| Crystal | Symmetry | System | Method | Result | experiment |
|---|---|---|---|---|---|
| tetragonal Al1 Cs3 Ga2 Te6 | I4/mcm | - | r²SCAN+rVV10 | formation energy per atom -0.90 eV atom⁻¹ | - |
| NdPt4In | F-43m | - | r2SCAN meta-GGA | B$_0$ 170 GPa | - |
| wurtzite AlSb | - | - | r²SCAN+rVV10 | formation energy per atom -0.23 eV atom⁻¹ | AlSb (sphalerite, F-43m): formation enthalpy = -0.2697 eV/atom (298 K, extrapolated from 800 K with constant ΔCp, solid-electrolyte emf) |
| tetragonal Gd1 O4 Pa1 | I4$_1$/amd | - | HSE06 hybrid DFT | computed minimum vertical gap between the valence and conduction bands 4.65 eV; D$_{calc}$ 9.62 g/cm³; energy above the lowest-energy combination of other phases -158 meV atom⁻¹ | - |
| InSb2Se3S3 | P2/m | - | r²SCAN+rVV10 | shear modulus 17 GPa; tensile modulus 43 GPa | - |
| orthorhombic Ba1 Hf1 Se2 Te1 | Pnma | - | r²SCAN+rVV10 | formation energy per atom -1.76 eV atom⁻¹ | - |
| cubic Al3 O12 Pr3 V2 | Ia$\bar{3}$d | - | r2SCAN meta-GGA | energy above the lowest-energy combination of other phases 39 meV atom⁻¹ | - |
| rhombohedral Ga1 Ge1 Na1 O4 | R3 | (10$\bar{1}$1) face | r2SCAN meta-GGA | specific surface energy 1.10 J m⁻² | - |
| triclinic Au1 Bi1 O2 | P$\bar{1}$ | - | r²SCANh | formation energy per atom -0.74 eV atom⁻¹ | - |
| ZnMoTeO6 | P21212 | - | r²SCAN+D4 | D$_{calc}$ 5.47 g/cm³; energy above the lowest-energy combination of other phases 8 meV atom⁻¹ | density = 5.412 g/cm³ (orthorhombic, from X-ray cell) |
| monoclinic Mg3 Mn2 N10 Ti5 | P2$_1$/m | - | r2SCAN meta-GGA | volume per atom 9.6 Å³/atom | - |
| hexagonal N2 Zn3 | P6$_3$mc | - | r2SCAN meta-GGA | shear modulus 30 GPa; tensile modulus 84 GPa | - |